DFT results

## CdTeMoO6, two-dimensional crystal
LDA results
ionization potential (IP): 8.12 eV

## rhombohedral Zn3Cd3MgSe7 (space group R3m)
LDA results
effective mass of electrons: 0.09 m0